Q: What does r2SCAN+rVV10 give for a periodic stack of TiO2 and ZrO2 (101) layers sharing one rutile lattice (2/2 cation-plane stacking, zero stress, P21/c symmetry) (remark: not checked against measurements)?
A: The O weight at the valence band maximum (VBM) is 0.99, the Ti character of the CBM is 0.92 and the O character of the CBM is 0.06.

Task: estimate the r2SCAN+rVV10 result for BaZrO3 perovskite (2 Ta_Zr + 1 Ba vacancy per 8 f.u.) (space group R-3m, lowest-energy configuration sampled, fully relaxed at zero pressure) (remark: not checked against measurements).
Answer: O weight at the valence band maximum (VBM) 0.99, Zr character of the CBM 0.53, Ta character of the CBM 0.37, Ba character of the CBM 0.05 and O character of the CBM 0.05

Q: What does r2SCAN+rVV10 give for perovskite SrTiO3 with 4 Bi for Sr and 4 Sc for Ti in 8 formula units (one quasi-random cell, stress-free, space group Cc) (remark: not checked against measurements)?
A: The O weight at the valence band maximum (VBM) is 0.73, the Bi weight at the valence band maximum (VBM) is 0.24, the Ti character of the CBM is 0.83, the O character of the CBM is 0.10 and the Sc character of the CBM is 0.05.

Q: What does r2SCAN+rVV10 give for Ruddlesden-Popper Sr4Ti3O10 with 1 K_Sr + 1 Ta_Ti in a supercell of 2 formula units (lowest-energy configuration found, zero stress, space group C2) (remark: not checked against measurements)?
A: The O weight at the valence band maximum (VBM) is 0.98 and the Ti character of the CBM is 0.94.

Task: estimate the r2SCAN+rVV10 result for a coherent, periodic (001) multilayer of perovskite-phase BaTiO3 and BaZrO3 (3 and 1 cation planes in turn, stress-free, space group Pmc21) (remark: not checked against measurements).
Answer: O weight at the valence band maximum (VBM) 0.99, Ti character of the CBM 0.84, O character of the CBM 0.08 and Zr character of the CBM 0.07

Task: estimate the r2SCAN+rVV10 result for BaZrO3 perovskite (1 W_Zr + 1 Ba vacancy per 8 f.u.) (space group R3m, lowest-energy configuration sampled, fully relaxed at zero pressure) (remark: not checked against measurements).
Answer: O weight at the valence band maximum (VBM) 0.99, W character of the CBM 0.58, Zr character of the CBM 0.21 and O character of the CBM 0.19

Q: What does r2SCAN+rVV10 give for (Nd, Al) co-substituted perovskite CaTiO3 (2 Nd on Ca sites and 2 Al on Ti sites per 8 formula units) (single special quasi-random cell, stress-free bulk, Pm) (remark: not checked against measurements; 4f levels left out)?
A: The O weight at the valence band maximum (VBM) is 0.95 and the Ti character of the CBM is 0.95.